First-principles data

rev-vdW-DF2 run on Mo(CH3C(CH2)(CH3)N) adsorbed on Mo(321) finished: shortest bond from adsorbate Mo to surface Mo = 2.46 Å, shortest bond from adsorbate C to surface Mo = 2.45 Å, shortest bond from adsorbate H to surface Mo = 2.06 Å, shortest bond from adsorbate N to surface Mo = 2.05 Å, Mo-C bond length within the adsorbate = 2.20 Å, C-H bond length within the adsorbate = 1.16 Å